First-principles data

With r²SCAN, we obtain for AlGaIn₂S₄ (Cm) ((010)-plane biaxial strain: +1%) a strain energy per atom of 1.117 meV per atom and a direction-averaged in-plane stress σip (positive for tension) of 0.733 GPa.
Calculations on AcAg₂BS₄ (I222) (under uniaxial strain of -2.4% in the [100] direction) with r²SCAN yield a strain energy per atom of 2.670 meV per atom and a uniaxial stress (tension positive) of -1.758 GPa.
With r²SCAN, we obtain for Al₂RuTi (F4̄3m) ((001)-plane biaxial strain: +1.2%) a strain energy per atom of 1.332 meV per atom and a direction-averaged in-plane stress σip (positive for tension) of 1.374 GPa.
Calculations on Cd₂SeTe₂Zn (I4̄m2) (under +1.2% shear between [001] and [100]) with Stillinger-Weber (force field) yield a strain energy per atom of 0.339 meV per atom and a shear stress of 0.304 GPa.
With SevenNet-l3i5 (machine-learned potential), we obtain for ClF₆K (R3̄) ([112̄0] axis strained by +2.25%, remaining dimensions unchanged) (remark: doubtful) a strain energy per atom of 0.644 meV per atom and a uniaxial stress (tension positive) of 0.580 GPa.
Calculations on AsGa₄N₃ (P3m1) ((101̄0)-plane biaxial strain: +1.5%) with SevenNet-l3i5 (machine-learned potential) yield a strain energy per atom of 3.028 meV per atom and a direction-averaged in-plane stress σip (positive for tension) of 2.304 GPa.
With PET-MAD-S 1.6 (machine-learned potential), we obtain for Y2AlInO6 (Cm) (-3% biaxial strain in the (100) plane) a strain energy per atom of 20.58 meV per atom and a direction-averaged in-plane stress σip (positive for tension) of -8.796 GPa.
Calculations on anatase TiO2 (I41/amd) (+1.5% shear strain between [001] and [100]) with CHGNet 0.3.0 (machine-learned potential) yield a strain energy per atom of 0.238 meV per atom and a shear stress of 0.485 GPa.
Calculations on AsIn₆P₄Sb (Cm) ((010)-plane biaxial strain: +3%) with SevenNet-0 (machine-learned potential) yield a strain energy per atom of 12.35 meV per atom and a direction-averaged in-plane stress σip (positive for tension) of 2.253 GPa.
Calculations on GaIn₃N₇Sc₃ (R3m) ((0001)-plane biaxial strain: -1%) with GGA-PBEsol yield a strain energy per atom of 3.305 meV per atom and a direction-averaged in-plane stress σip (positive for tension) of -4.679 GPa.
Calculations on Sr2MgSb2 (Cmc21) (-0.8% uniaxial strain along [001]) with PET-MAD-S 1.6 (machine-learned potential) yield a strain energy per atom of 0.185 meV per atom and a uniaxial stress (tension positive) of -0.212 GPa.
Calculations on galena (PbS) (Fm-3m) (+1% uniaxial strain along [110]) with GGA-PBEsol yield a strain energy per atom of 0.447 meV per atom and a uniaxial stress (tension positive) of 0.636 GPa.